Simulation summary

1. rocksalt InTe, +1.2% biaxial strain in the (111) plane: MACE-MPA-0 (machine-learned potential) (remark: without LO-TO splitting) ω_max(Γ) 65 cm⁻¹
2. As4Se3 (R-3m), at 3 GPa: rVV10 (remark: without LO-TO splitting) ω_max(Γ) 258 cm⁻¹
3. O4PdSr2 (Cmmm): DFT (r2SCAN) (remark: without LO-TO splitting) ω_max(Γ) 504 cm⁻¹
4. C2CuGaHf4 (P-6m2): SevenNet-0 (machine-learned potential) (remark: without LO-TO splitting) ω_max(Γ) 514 cm⁻¹